Simulation summary

Task: estimate the PBEsol result for monoclinic LiS<sub>8</sub> in Cm, no. 8.
Answer: density of states within about 0.2 eV of the Fermi level 0.195 states/eV per atom

Task: estimate the HSE06 result for rhombohedral Mg<sub>2</sub>Zn<sub>3</sub>SSe<sub>4</sub> in R3m, no. 160.
Answer: volume 24 Å³/atom

Task: estimate the HSE06 result for Mn3CdO4 in R-3m.
Answer: theoretical band gap 2.3 eV

Q: What does GW (G₀W₀@r2SCAN) give for BaLa2O4 in Cmcm (+1.5% uniaxial strain along [100], other dimensions held)?
A: The theoretical smallest direct gap is 3.985 eV.

Task: estimate the HSE06 result for HfZr3O8 in I-42m (+0.75% biaxial strain in the (100) plane).
Answer: theoretical band gap 5.7 eV

Task: estimate the r2SCAN result for Ti4NbW3Cu4 in P-1.
Answer: longest distance from Nb to its first shell of neighbours 3.181 Å

Q: What does SevenNet-l3i5 (machine-learned potential) give for monoclinic Ba<sub>2</sub>AgIn<sub>2</sub>O<sub>6</sub> in C2/m, no. 12 (remark: without LO-TO splitting)?
A: The highest zone-center phonon frequency is 550 cm-1.

Task: estimate the r2SCAN+D3(BJ)-ATM result for TiZnSn in P63/mmc.
Answer: net magnetic moment 0.3 μB/atom

Task: estimate the LDA result for rhombohedral BiVCl<sub>6</sub> in R-3, no. 148 (uniaxial [0001] strain of +2%, laterally clamped).
Answer: theoretical band gap 0.0 eV

Task: estimate the r2SCAN+D3(BJ) result for trigonal WMo<sub>2</sub>S<sub>5</sub>Te in P3m1, no. 156 (remark: doubtful: the smearing may have much effect on the result).
Answer: elastic constant C11 222.1 GPa and elastic constant C12 52.04 GPa

Q: What does WC give for tetragonal Fe<sub>2</sub>CdSi in P4/mmm, no. 123?
A: The net magnetic moment is 0.6 μB/atom.

Q: What does WC give for 3R-AgGaO<sub>2</sub> (uniaxial [0001] strain of +1.6%)?
A: The energy relative to the unstrained cell is 3.663 meV/atom and the uniaxial stress, positive in tension is 6.035 GPa.

Task: estimate the PBEsol result for monoclinic Ta<sub>2</sub>Pd<sub>4</sub>Hg<sub>3</sub> in C2/m, no. 12.
Answer: density of states within about 0.2 eV of the Fermi level 0.619 states/eV per atom

Task: estimate the r2SCAN result for rhombohedral TlGaF<sub>6</sub> in R-3, no. 148 ((0001)-plane biaxial strain: +1.5%).
Answer: volume 14 Å³/atom

Q: What does PBEsol give for monoclinic Na<sub>2</sub>VS<sub>2</sub>F in C2/m, no. 12 ([010]–[100] shear strain: +2.25%) (remark: doubtful: the result may have an error that comes from the set-up or the analysis)?
A: The largest spin moment on one atom is 1.414 μB.

Task: estimate the PET-OMat-S (machine-learned potential) result for Y2Mn2Ga2Ge in C2/m.
Answer: lowest optical phonon at the zone centre (negative if imaginary) 63.57 cm⁻¹